When Cs3F2H (P-3m1, No. 164) is calculated with r2SCAN+rVV10, the electron effective mass is 0.55 m_e.
We ran DFT (r2SCAN) on Mg2O8Sn3 (P63mc, No. 186) and found that its electron effective mass is 0.31 m_e.
We ran DFT (r2SCAN) on Cs4NaHf3H2F19 (P21/m) and found that its electron effective mass is 5.10 m_e.
We ran r2SCAN+rVV10 on Cs2Ge2S5 (C2/c) and found that its electron effective mass is 1.00 m_e.